Calculations on the recoil ejection of H from the surface of Ge(100)-(2×1) with one SH and one H on each dimer, all SH on the same side of the dimer row (PKA: H with 1 H–Ge bond to the surface, depth from topmost atom: 0.89 Å, direction: outward normal, cell: 1.28 nm², temperature: 0 K) with r2SCAN molecular dynamics (remark: this method missed its lab check on differences between elements' cohesive energies; from the kinematics of one elastic head-on hit from behind, so not a sputtering threshold) yield a lowest helium-ion bombardment energy capable of producing the threshold recoil of 5.03 eV, a lowest neon-ion bombardment energy capable of producing the threshold recoil of 17.8 eV, a lowest argon-ion bombardment energy capable of producing the threshold recoil of 33.7 eV, a lowest krypton-ion bombardment energy capable of producing the threshold recoil of 68.8 eV, a lowest xenon-ion bombardment energy capable of producing the threshold recoil of 107 eV and a minimum incident electron energy to transfer the threshold recoil energy of 1.49 keV. Calculations on dissolved Au in Os (space group P63/mmc) with RPBE on r2SCAN geometries (remark: the same calculation in r2SCAN missed its lab check on differences between solutes) yield an equilibrium activation energy for diffusion by the vacancy mechanism, relative to its most stable site of 5.45 eV. With PBEsol, we obtain for polar o-ZrO2 co-doped on the cation sublattice with Zn (6.25%) and W (6.25%) (σ = 0, single SQS configuration, Zr28Zn2W2O64) a mean strain-clamped static permittivity, electronic plus ionic of 28.0, a static relative permittivity ε_r along the long axis a at constant strain of 23.5, a clamped static relative permittivity along b of 30.8 and a κ along the polar axis c (static, fixed strain) of 29.8. With r2SCAN+rVV10 + transition-state theory with a kT/h prefactor, we obtain for an In-centred dangling bond with As₂O₂ back-bonding near the In-terminated InAs(001)/Al2O3 interface (1.0 Å into the InAs from interface 1, the upper cation-terminated (001) face of InAs against Al2O3, total charge 0, reaction: In• + NH3 → In-NH2 + H) (remark: one path at one site in one model; an end point may not be fully relaxed; may include a change elsewhere in the stack; the released atom ends up bonded, not free; not checked against measurements) a log10 of the ZPE-corrected reverse rate constant in s⁻¹ at 125 °C of 1.2 and a log10 of the ZPE-corrected reverse rate constant in s⁻¹ at 400 °C of 6.2. With r²SCAN, we obtain for an O atom (bonded to 1 In, 1 Ga and 2 Zn; 2.47 Å from the defect) at an O vacancy with one H 2.2 Å away (charge -1; as H on metal; the missing O was bonded to 2 In and 1 Ga; the metals nearest to the vacant site are In at 1.4 Å, In at 1.9 Å, Ga at 2.9 Å, Zn at 3.0 Å and Ga at 3.1 Å) in underdense amorphous InGaZnO4 of density 5.53 g/cm³ (remark: not checked against measurements; a learned potential made the glass; it may ionize in a larger cell; metals trap two of the electrons, and in HSE06 such forms are almost never as stable as charge +1; without the cell's charged background, about 0.2 eV higher per unit of positive charge; with the core hole its sign may differ) an initial-state contribution to the O 1s binding energy shift from the average over O atoms in the defect-free film of 0.09 eV and an initial-state O 1s core-level shift (CLS) from the same atom's binding energy in the pristine structure of -0.10 eV. With r²SCAN, we obtain for an extra Pb atom in amorphous Si3N4 (charge 0, mean over cells) (remark: a learned potential made the glass) a Q_Bader(Pb) at the saddle point of the migration path of 1.07 e. With PBEsol ΔSCF on r2SCAN+rVV10 geometries, we obtain for an O atom (bonded to C and Al, and to W of the surface) of intact adsorbed AlMe2(OiPr) on bare W(110) surface (coverage 0.88 × 10¹⁴ cm⁻²) (remark: its lab check passed, but had no case like this; at best metastable, as a reacted form is lower) an O 1s core-level binding energy (CLBE, Fermi-level reference, aligned to one measured peak) of 531.85 eV. With harmonic transition-state theory on optB88-vdW//rev-vdW-DF2, we obtain for decomposition of adsorbed CH3N(CH3)CH2CH2N(CH2)CH2 to adsorbed CH3N(CH3)CH2CH2NCH2 and adsorbed CH2 on Co/Si-terminated CoSi2(110) (remark: the same calculation in rev-vdW-DF2 missed its lab check on barriers) a log10 of the forward rate constant in s⁻¹ at 200 °C of 8.0, a log10 of the forward rate constant in s⁻¹ at 300 °C of 9.0, a log10 of the forward rate constant in s⁻¹ at 400 °C of 9.7 and a log10 of the site-normalized backward rate constant in s⁻¹ at unit coverages, 300 °C of -2.1. With transition-state theory on ωB97M-V//r2SCAN+rVV10, we obtain for the ligand transfer F* + CCl4 → Cl* + CFCl3, which hands Cl to a top Al atom (originally bonded to 2 O and 2 F) on fluorinated α-Al2O3(0001) with 10.2 F/nm² (surface unit cell of 1.37 nm²) (remark: r2SCAN+rVV10 missed its lab check on barriers; the starting site has a lower form; this method's largest rise lies between other states) a log10 of the rate of passing over the activation barrier in s⁻¹ per available site, gas reactant at 1 Torr, 150 °C of 0.7, a log10 of the rate of passing over the activation barrier in s⁻¹ per available site, gas reactant at 1 Torr, 250 °C of 0.8, a log10 of the rate of passing over the activation barrier in s⁻¹ per available site, gas reactant at 1 Torr, 350 °C of 1.0, a lg(k/s⁻¹) at 150 °C, reactant already adsorbed of 7.1, a lg(k/s⁻¹) at 250 °C, reactant already adsorbed of 8.1 and a lg(k/s⁻¹) at 350 °C, reactant already adsorbed of 8.7. Calculations on the ligand-exchange pathway from ZrF4 + BCl3 to ZrClF3 + BCl2F in the gas phase with r2SCAN-D4//ωB97X-D3(BJ) (remark: not checked against measurements) yield a H(TS) − ΣH(isolated starting reactants) at 298 K for step 2 of 2 on the singlet path of -41.7 kJ/mol. With transition-state theory on r2SCAN+rVV10, we obtain for a Bi adatom on Cu(110) (remark: this method missed its lab check on barriers) a hopping rate per path in the easiest direction at 25 °C of 1.9e+07 s⁻¹, a hopping rate per path in the easiest direction at 100 °C of 1.7e+08 s⁻¹, a hopping rate per path in the easiest direction at 250 °C of 2.2e+09 s⁻¹ and a hopping rate per path in the easiest direction at 400 °C of 9e+09 s⁻¹. With r2SCAN+rVV10, we obtain for I-covered InP(110) at a coverage of 4.1 I atoms/nm², starting from the clean surface (surface unit cell of 1.47 nm²) (remark: a rebuilt layer, which a real surface needn't reach) a q_I from Bader charge analysis, averaged over added I with 1 In in the first coordination shell of -0.45 e and a mean length of the I-In bonds formed by added I with In coordination number 1 of 2.760 Å.